With r2SCAN+rVV10, we obtain for a lone Au atom adsorbed on Mo(110) with both in-plane lattice constants expanded by 1.5% an adatom–Mo bond length (shortest) at the lowest-barrier diffusion transition state of 2.63 Å, a height above the topmost atom of the clean surface at the saddle point of the lowest-barrier hop of 2.17 Å, a Bader charge at the saddle point of the lowest-barrier hop of -0.55 e and an adatom spin moment magnitude (Hirshfeld) at the lowest-barrier hopping saddle point of 0.00 μB.

Calculations on the reaction O-SiH2(NHtBu)* + MeOH → O-SiH2(OMe)* + tBuNH2 (co-reactant's ligand exchange; following O-H* + SiH2(NHtBu)2 → O-SiH2(NHtBu)* + tBuNH2; the grafted Si is bonded to one O of the surface) on α-cristobalite SiO₂(101) surface with 4.9 single silanol groups/nm² (simulation cell of area 1.63 nm²) with r2SCAN+rVV10 yield a change in slab dipole per cell along the outward normal from before to after the step, once any volatile product has left of 0.12 e Å.

With r2SCAN meta-GGA, we obtain for an oxygen–beryllium defect pair (Oᵢ–Be_{Si}) in 4H-SiC (4H polytype, charge -1, Cs symmetry, local vibrational mode: the 4th highest of 4, mostly of atoms other than the defect's O and Be, in a phonon gap) (remark: its lab check passed, but had no case like this) a mode frequency (harmonic) of 654 cm-1.

With r2SCAN with semicore states, we obtain for a Ga atom (bonded to 5 O at 1.93 to 1.99 Å) in gallium zinc oxide (amorphous, 5 Ga per 1 Zn) (non-defective cell, melt-quench realization 4) (remark: such values missed their lab check; a learned potential made the glass) a ⁷¹Ga quadrupolar coupling constant C_Q of 24.9 MHz.

With HSE06 hybrid DFT, we obtain for an O vacancy with added F near the interface of SiO2 on Si(001) (model 2) (0.8 Å into the Si from interface 1) (remark: one site in one model; not checked against measurements) a defect binding energy (positive if binding is favorable) relative to F_i placed 7.2 Å inside the Si, with the Fermi energy at the VBM of Si of 1.42 eV, a BE vs. interstitial F at depth 7.2 Å in Si (EF at Si midgap, positive = bound) of 1.42 eV and an E_bind w.r.t. interstitial F lying 7.2 Å into the Si (εF = E_CBM of Si, positive if exothermic) of 1.46 eV.

Calculations on Ag diffusion along the Σ17 (410)[001] symmetric tilt grain boundary in fcc Cu with RPBE (remark: the same calculation in r2SCAN missed its lab check) yield a Q ∥ [14̄0] (incl. any defect formation) of 1.80 eV.

Calculations on N on O's site next to a vacancy of O in α-Al2O3 [R-3c] (net spin 0 μB at charge +1 and 1 μB at charge 0) with HSE06 hybrid DFT (remark: such energies were too low in their lab check) yield a vertical transition energy for radiative electron capture, initial charge state +1 of 2.50 eV, a vertical absorption energy for exciting an electron from the defect at charge 0 to the conduction band of 5.52 eV, a classical (Franck-Condon) emission energy for radiative hole capture at charge 0 of 2.59 eV and a vertical optical ionization energy, hole to the valence band, initial charge state +1 of 5.61 eV.

With r2SCAN+rVV10//rev-vdW-DF2, we obtain for the reaction Rh(MeCp)(chd)* → Rh(cyclo[CH2CHCHCHCHCH])(MeCp)* + H* on Rh(211) precovered with 7.9 NH per nm² (1.78 nm² cell, chd: 1,3-cyclohexadiene) (remark: the same calculation in rev-vdW-DF2 missed its lab check on clean surfaces' barriers; the barrier may be too low, as DFT didn't follow the whole path; the slab's lower magnetic state isn't used) a transition-state energy relative to the adsorbed reactant of 1.65 eV and a transition-state energy relative to the gas-phase reactant of 0.41 eV.

Calculations on one excess Ge atom in amorphous Si-rich silicon nitride (SiN) hydrogenated to 13 at.% H (+1 charge state, Fermi level at the middle of the gap, averaged over supercells using the most stable site in each) with HSE06 on r2SCAN geometries (remark: not checked against measurements; the glass is a bond-switching model; an electronic state is unsure) yield an insertion energy relative to an isolated Ge atom of -1.30 eV.

With r2SCAN meta-GGA, we obtain for a Zn atom (bonded to 4 O; 3.98 Å from the defect) at an O vacancy with one H 2.1 Å away (charge -1; as H on metal; the missing O was bonded to 1 In, 1 Ga and 1 Zn; the metals nearest to the vacant site are Zn at 1.5 Å, Ga at 1.6 Å, In at 2.4 Å, Ga at 3.1 Å and Zn at 3.3 Å) in In-Ga-Zn oxide (amorphous, 1:3:2 metal atomic ratio) (remark: not checked against measurements; a learned potential made the glass; the structure isn't a minimum in HSE06; metals trap two of the electrons, and in HSE06 such forms are almost never as stable as charge +1; without the cell's charged background, about 0.2 eV higher per unit of positive charge; with the core hole its sign may differ) an initial-state ΔBE(Zn 1s) vs. the Zn mean in the defect-free film of -0.15 eV and an initial-state contribution to the Zn 1s binding energy shift, referenced to the same atom with no defect present of 0.14 eV.

Calculations on rock-salt AlN co-doped with 8.33 at.% Li and 16.7 at.% Ti (cation basis) (zero stress, one Al₃₆Ti₈Li₄N₄₈ special quasirandom structure (SQS)) with r2SCAN+rVV10 yield an average effective coordination number of Al of 5.9, a d_mean(Al), bond length of 2.024 Å, an average effective coordination number of Li of 5.9, a d_mean(Li), bond length of 2.128 Å, an average effective coordination number of Ti of 5.6 and a d_mean(Ti), bond length of 2.033 Å.

With r2SCAN+rVV10//rev-vdW-DF2, we obtain for SiH₂Cl/C₆H₆-covered tetragonal MoSi₂(112) (Si-terminated, 1.8 C₆H₆/nm²) (A = 1.65 nm²) (remark: the same calculation in rev-vdW-DF2 missed its lab check on clean surfaces) an E_f [SiH₄(g)/HCl(g)/H₂(g) reference] of -1.57 eV.

Calculations on SiI₂CH₂CHCH₂* dissociation to SiICH₂CHCH₂* + I* on the CoSi₂(110) surface exposing both Co and Si with harmonic transition-state theory on RPBE//rev-vdW-DF2 yield a log10(kf/s⁻¹) at 200 °C of 11.8, a log10(kf/s⁻¹) at 300 °C of 12.0 and a log10(kf/s⁻¹) at 400 °C of 12.1.

Calculations on In on Sb's site in BiSbTe3 [P2/m] (an ordered alloy) with DD-RSH-CAM (remark: this charge state isn't settled) yield a shortest In–Te bond length, q = 0 of 2.96 Å, an off-center distance of the In dopant, charge state 0 of 0.04 Å, a shortest In–Te bond length, q = -2 of 3.15 Å and an off-center distance of the In dopant, charge state -2 of 0.04 Å.

With PBEsol on HSE06 geometries, we obtain for an yttrium–indium defect pair (Y_{Hf}–In_{Hf}) in baddeleyite-type HfO₂ (charge -1, spin 1/2, about C1 symmetry, nucleus: O with 4 Hf at 2.14 to 2.26 Å, 2.69 Å from the atom with the most spin) (remark: this charge is never the stable one) a ¹⁷O Fermi contact term of -1.86 MHz, an anisotropic part b of the ¹⁷O hyperfine interaction (A∥ = a_iso + 2b) of -5.64 MHz, a ¹⁷O NQCC of 0.71 MHz and a Voronoi atomic spin population ρ of 0.033 electrons.

Calculations on Tc at the Ga position in GaN (charge +1, spin 1/2, about Cs symmetry, nucleus: Ga with 4 N at 1.94 to 1.98 Å, 3.26 Å from the atom with the most spin) with r2SCAN on HSE06 geometries (remark: the isotropic part lacks core polarization; in a test radical the isotropic part was over 25% off the all-electron value) yield a ⁶⁹Ga isotropic hyperfine coupling of 57.1 MHz and a Ga-69 dipolar hyperfine constant A_dip (A∥ = A_iso + 2A_dip) of 4.60 MHz.

With r2SCAN meta-GGA, we obtain for interstitially incorporated Ni in amorphous Al₂SiO₅ (net charge 0, mean of the cells) (remark: not checked against measurements; a learned potential made the glass) a migration barrier over 10 Å from the lowest-energy site of 1.64 eV.

Calculations on a copper substitutional on molybdenum (Cu_{Mo}) in 2H-MoSe₂ with r2SCAN+rVV10 with HSE06 band edges (remark: a charge may not be stable; this method missed its lab check) yield a highest thermodynamically stable charge state of 1 e.

Calculations on erbium-doped Hf₀.₅Zr₀.₅O₂ in the polar Pca2_1 phase, Er on 6.25% of cation sites with compensating V_O on 1.56% of O sites (film orientation (001), biaxial strain +2%, one Hf₁₅Zr₁₅Er₂O₆₃ SQS, switching path: uniform, via Pbcm, oxygen through the cation planes) with r2SCAN+rVV10 (remark: not checked against measurements) yield a ferroelectric switching energy barrier of 152.6 meV per formula unit, a relative energy of the reversed state (initial state = 0, dopants not redistributed) of 4.3 meV per formula unit and a spontaneous polarisation along c, taken as half the switched charge of 68.9 μC/cm2.

With B3LYP-D4/C-PCM, we obtain for the second transition state in the aqueous oxidation of the Si-Si bond of Si(OH)-Si at a corner of a ten-atom cage cut from silicon and capped with H, as on a (111) face (a cluster model of silicon) by peracetic acid with HF (3 further explicit waters, etchant at 1 mol/L, its parts already together, multistep oxidation; at this point: Si-O forms, Si-Si breaks and O-O breaks) a silicon–silicon separation along the bond to the leaving group of 2.434 Å and an imaginary frequency magnitude of 413 cm-1.

With rev-vdW-DF2//r2SCAN+rVV10, we obtain for the reaction Zr* + 2 Zn(CH3)2(g) → [2 Zn in Zr's place]* + Zr(CH3)4(g) at a top Zr atom (originally bonded to 6 O) on clean monoclinic ZrO₂(1̄11) surface (cell area 1.33 nm²) (remark: not checked against measurements) a conversion-step reaction energy (negative = exothermic) of 5.15 eV.

Calculations on an In atom (bonded to 4 O and 1 H; to 6 O without the defect; 1.77 Å from the defect) at an O vacancy holding one H (charge -1; as H on metal; the missing O was bonded to 1 In, 1 Ga and 2 Zn; nearest metals Zn at 1.3 Å, Ga at 1.9 Å, Zn at 1.9 Å, In at 2.6 Å and Ga at 3.2 Å) in a-InGaZnO₄ model prepared by cooling at 3 K/ps with r2SCAN meta-GGA (remark: not checked against measurements; a learned potential made the glass; it may ionize in a larger cell; metals trap two of the electrons, and in HSE06 such forms are almost never as stable as charge +1; without the cell's charged background, about 0.2 eV higher per unit of positive charge; with the core hole its sign may differ) yield an initial-state ΔBE(In 1s) vs. the In mean in the defect-free film of -0.12 eV and an initial-state contribution to the In 1s binding energy shift, referenced to the same atom with no defect present of -0.09 eV.

Calculations on an ordered monolayer of the phosphonic acid C12H27O3P (R-PO(OH)2 → RPO3* + H2, R = dodecyl) on pristine Ni(111) (surface density 3.85 molecules per nm², 1 in each cell) with r2SCAN+rVV10 on rev-vdW-DF2 geometries (remark: not checked against measurements) yield a per-molecule reaction energy ΔEr (from the uncoated surface and gaseous reactant, ΔEr < 0 favorable) of -1.80 eV and a substrate work function before coating of 5.00 eV.

With PBEsol on HSE06 geometries, we obtain for a chromium substitutional on titanium (Cr_{Ti}) in antiferrodistortive SrTiO₃ (charge -1, spin 3/2, about C1 symmetry, nucleus: Cr with 6 O at 1.97 to 1.99 Å, part of the defect and with the most spin) (remark: not checked against measurements; some of the distortion may be the host's own; its structure isn't quite that of the measured centre) a ⁵³Cr quadrupole coupling constant of 0.65 MHz.

Calculations on the recoil ejection of F from the surface of AlN(0001) with three F for every four top Al atoms (outermost F atom with 1 F-Al bond to the surface, recoil along the outward surface normal, 1.00 nm² cell, 0 K) with r2SCAN meta-GGA yield a F–Al bond length to the surface before the recoil of 1.68 Å, a Bader charge on the kicked F atom before the kick of -0.87 e and an average net atomic charge (Bader) per Al atom bonded to it before the recoil is applied of 2.42 e.

Calculations on the band of the bend of SiH bonded to three Si (2 modes per cell) at the reacting site after the step SiH3Cl(g) → SiH2Cl* + H* (at neighbouring atoms of two dimers in one row (bare Si and bare Ge)) on clean, 2×1-reconstructed (001) face of silicon (simulation cell of 2.4 nm²) with r2SCAN+rVV10 (remark: the product may have lower forms) yield a harmonic frequency ω of the band's lowest-frequency mode of 621 cm-1 and a harmonic wavenumber of the highest mode in the band of 629 cm-1.

With r2SCAN meta-GGA, we obtain for interfacial Ru in the Ir(111)/N-TaN(0001) coincidence interface (N-terminated TaN, WC structure type) (minimum-energy site, areal solute density 1/1.02 nm⁻², commensurate 16:13 surface cells, θ = 13.9°, ε(TaN) = 2.7%, 2.7%) (remark: an idealized interface, with no sites tried inside the TaN) a minimum Ru-N distance from the solute of 1.95 Å, a minimum Ru-Ir distance from the solute of 2.57 Å, a Bader charge of solute Ru of 0.62 e, a Hirshfeld spin moment of the Ru solute of 0.00 μB and a Voronoi cell volume of the Ru solute of 15.3 Å3.

Calculations on an O atom (bonded to 3 Hf at 1.97 to 2.20 Å; 5.0 Å from the defect's centre; 3.3 Å into the amorphous HfO2 from the interface) at a Se vacancy with added 2 F (charge -2; 1.2 Å into the monolayer WSe2 from the interface) in a stack of amorphous HfO2 on monolayer WSe2 with r2SCAN ΔSCF on HSE06+D3(BJ) geometries (remark: atoms' shifts narrowly missed their lab check; one small model of the interface) yield an O 1s chemical shift relative to the same atom in the absence of the defect of -0.75 eV.

With ωB97X-D3(BJ), we obtain for the gas-phase ligand exchange via proton transfer RhF₆ + (CH₃)₂NNH₂ → Rh(CH₃N(CH₃)NH)F₅ + HF (remark: a species has a lower, rearranged form) a newly formed Rh–N bond distance in product 1 of 2.01 Å, a Mayer bond order (MBO) of the newly formed Rh–N bond in the first product of 0.61 and a Hirshfeld charge q(Rh) in the first product of 0.71 e.

Calculations on an O-vacancy–H complex near the SiO₂/Si₀.₅Ge₀.₅(001) interface (Si₀.₅Ge₀.₅ strained to Si) (0.3 Å deep in Si₀.₅Ge₀.₅, measured from interface 1) with HISS (remark: one site in one model; not checked against measurements) yield a detachment energy of hydrogen as a free atom, with the charge state staying at 0 of 1.84 eV, a binding energy relative to an isolated H atom (positive if bound) with the Fermi level at the valence band maximum of Si₀.₅Ge₀.₅ of 2.26 eV, a H binding energy Eb (free-atom reference, positive if bound, EF at Si₀.₅Ge₀.₅ midgap) of 1.84 eV and a H binding energy relative to the gas-phase atom (positive when bound, electron chemical potential at the Si₀.₅Ge₀.₅ CBM) of 2.07 eV.

With vdW-DF2, we obtain for Ru(EtCp)2 adsorbed on bare θ-TaN(0001), ending in Ta (coverage 1.12 per nm², intact) (remark: the same calculation in r2SCAN+rVV10 missed its lab check; partly dissociated, with a bond stretched by over 18%; the surface is metastable, as it has a lower form) an adsorbate binding energy Eb (more negative = stronger binding) of -3.69 eV.

With r2SCAN-D4//ωB97X-D3(BJ), we obtain for the exchange reaction WBr₅(g) + SiH₂Cl₂(g) → WHBr₄(g) + SiHBrCl₂(g) (remark: not checked against measurements; strong spin-orbit coupling is left out) a ΔrH(298 K) of -8.1 kJ mol⁻¹.